BiCu2O4 (C2/c)
functional: r²SCAN+U
G-modulus: 48.5 GPa
E-modulus: 132 GPa

2H-tin disulfide
functional: r²SCAN+rVV10
G-modulus: 23 GPa
E-modulus: 56 GPa

hafnium titanium oxide Hf2TiO6 (Pbcn, No. 60)
functional: r2SCAN
G-modulus: 74 GPa
E-modulus: 194 GPa

barium cuprate (Cmcm, No. 63)
functional: r²SCAN+U
G-modulus: 32 GPa
E-modulus: 86 GPa

Al3MgGeN5 (Pmn21, No. 31)
functional: r2SCAN
G-modulus: 115 GPa
E-modulus: 287 GPa

VCu3TeS3 (R3m, No. 160)
functional: r2SCAN
G-modulus: 27 GPa
E-modulus: 68 GPa

lithium silicide Li2Si (R-3m, No. 166)
functional: r2SCAN
G-modulus: 27 GPa
E-modulus: 64 GPa
experiment: Li2Si (phase not stated): Young's modulus = 68 GPa (approximate, read from a plot, nanoindentation)

gallium molybdenum oxide GaMoO4 (I41md, No. 109)
functional: r²SCAN+U
G-modulus: 105 GPa
E-modulus: 271 GPa